DFT results

r²SCAN predicts that beryllium aluminium silicate (P6/mcc, No. 192) (on the r2SCAN+D4 structure) has an ε$_{inf}$ of 2.42.